Simulation summary

According to r²SCAN, HfZrZnAl [I-4m2, #119] has a formation energy from the elements of -0.3 eV/atom.